According to LDA, rhombohedral InAlPAs [R3m, No. 160] has a direction-averaged hole mass mh (harmonic mean) of 0.187 mₑ. At the SCAN level, tetragonal Ta2BaLi2O7 [I4/mmm, No. 139] ([110] axis strained by +1.5%, remaining dimensions unchanged) shows a direction-averaged hole mass mh (harmonic mean) of 1.475 mₑ. According to LDA, cubic HfSiO4 [F-43m, No. 216] (remark: doubtful) has a direction-averaged hole mass mh (harmonic mean) of 1.868 mₑ. At the r2SCAN level, monoclinic ordered GeS0.2Te0.8 [Cm, No. 8] shows a direction-averaged hole mass mh (harmonic mean) of 0.270 mₑ. At the PBEsol level, trigonal AlGa4InN6 [P3m1, No. 156] shows a direction-averaged hole mass mh (harmonic mean) of 0.579 mₑ. According to r²SCAN+D3(BJ)-ATM, tetragonal NbTaK2O6 [P4/mmm, No. 123] (remark: doubtful) has a direction-averaged hole mass mh (harmonic mean) of 1.467 mₑ. According to GFN1-xTB (tight binding), a freestanding sheet of MoW2S6 (in-plane εxx = εyy = +0.5%) has a direction-averaged hole mass mh (harmonic mean) of 1.093 mₑ, a strain-induced change in total energy of 0.602 meV/atom and an average in-plane stress σ2D (+ tensile, − compressive) of 0.626 N/m. At the rev-vdW-DF2 level, Li2TaNbO6 [R3] (at 5 GPa) shows a direction-averaged hole mass mh (harmonic mean) of 1.730 mₑ. At the AM05 level, monoclinic Mg2GeSnO6 [Cc, No. 9] shows a direction-averaged hole mass mh (harmonic mean) of 4.591 mₑ. At the SCAN level, triclinic CHfSiO6 [P1, No. 1] ((100) in-plane biaxial strain of +3%) shows a direction-averaged hole mass mh (harmonic mean) of 2.401 mₑ. According to PBE, orthorhombic Zr4ZnMgO10 [Amm2, No. 38] has a direction-averaged hole mass mh (harmonic mean) of 3.188 mₑ, an isotropic shear modulus μ (Hill approximation) of 53.18 GPa, a polycrystalline Young's modulus (Hill) of 142.1 GPa, a ν_VRH of 0.336 and a longitudinal sound velocity vl (polycrystalline) of 6.829 km s⁻¹. At the revPBE+D3(BJ) level, rhombohedral CdPbSSe [R3m, No. 160] (under an applied pressure of 4 GPa) shows a direction-averaged hole mass mh (harmonic mean) of 0.426 mₑ. According to WC, α-CsSO2F ((001) in-plane biaxial strain of -3%) has a direction-averaged hole mass mh (harmonic mean) of 7.888 mₑ. According to rev-vdW-DF2, tetragonal TiZrBa2O6 [P4/mmm, No. 123] (under an applied pressure of 4 GPa) (remark: doubtful) has a direction-averaged hole mass mh (harmonic mean) of 1.167 mₑ. According to PBE+D3(BJ), In3GaS6 [R3] has a direction-averaged hole mass mh (harmonic mean) of 0.681 mₑ. At the LDA level, trigonal Mo2AlKO8 [P-3m1, No. 164] ((0001) in-plane biaxial strain of +1.2%) (remark: doubtful) shows a direction-averaged hole mass mh (harmonic mean) of 2.746 mₑ. As measured, unstrained ZnS (phase not stated) has a hole mass of 0.58 m_e (300 K, zincblende and wurtzite not distinguished). According to GLLB-SC, 8H-ZnS ((0001) in-plane biaxial strain of +1%) has a direction-averaged hole mass mh (harmonic mean) of 0.449 mₑ. At the PBE level, orthorhombic ZrGe3O8 [C222, No. 21] ((001) in-plane biaxial strain of -0.5%) shows a direction-averaged hole mass mh (harmonic mean) of 2.688 mₑ, a strain-induced change in total energy of 0.495 meV/atom and an average in-plane stress (tensile positive) of -1.118 GPa. According to PBE, tetragonal TaLuO4 [P-4m2, No. 115] (remark: doubtful) has a direction-averaged hole mass mh (harmonic mean) of 1.530 mₑ. At the PBE+D3 level, hexagonal SnO2 [P6_222, No. 180] (remark: doubtful) shows a direction-averaged hole mass mh (harmonic mean) of 5.280 mₑ. At the PBEsol level, Sc3Ga3AlN7 [Cm] shows a direction-averaged hole mass mh (harmonic mean) of 0.439 mₑ. At the LDA level, Cd5Hg2S7 [R3m] (remark: doubtful: the gap is so narrow that the bands may be inverted) shows a direction-averaged hole mass mh (harmonic mean) of 0.110 mₑ. At the PBE level, TaVSe5 [Pmn21] (remark: doubtful) shows a direction-averaged hole mass mh (harmonic mean) of 0.743 mₑ. At the PBEsol level, orthorhombic VLiK2S4 [Fddd, No. 70] ((001) in-plane biaxial strain of -2%) shows a direction-averaged hole mass mh (harmonic mean) of 1.606 mₑ, a strain-induced change in total energy of 3.062 meV/atom and an average in-plane stress (tensile positive) of -0.849 GPa. At the r2SCAN level, a freestanding sheet of HfSSe shows a direction-averaged hole mass mh (harmonic mean) of 0.228 mₑ. At the r2SCAN level, rhombohedral CoMnNb2Sb2 [R3m, No. 160] shows a direction-averaged hole mass mh (harmonic mean) of 0.606 mₑ. At the revPBE+D3(BJ) level, rhombohedral Li4PCl [R-3m, No. 166] ((0001) in-plane biaxial strain of +1%) (remark: doubtful) shows a direction-averaged hole mass mh (harmonic mean) of 0.533 mₑ. According to PBE, tetragonal Hf2SrBaO6 [P4/mmm, No. 123] (under an applied pressure of 6 GPa) (remark: doubtful) has a direction-averaged hole mass mh (harmonic mean) of 1.242 mₑ. At the r2SCAN level, tetragonal Ru2Ge3 ((001) in-plane biaxial strain of +1.5%) shows a direction-averaged hole mass mh (harmonic mean) of 0.293 mₑ, a strain-induced change in total energy of 6.881 meV/atom and an average in-plane stress (tensile positive) of 4.894 GPa. At the PBE level, cubic SrHfO3 [Pm-3m] (remark: doubtful) shows a direction-averaged hole mass mh (harmonic mean) of 1.265 mₑ. At the SCAN level, rhombohedral NiPt3Zr4Ge4 [R3m, No. 160] shows a direction-averaged hole mass mh (harmonic mean) of 0.478 mₑ. According to PBEsol, rhombohedral ZnRb2SeSO6 [R-3m, No. 166] (remark: doubtful) has a direction-averaged hole mass mh (harmonic mean) of 8.302 mₑ.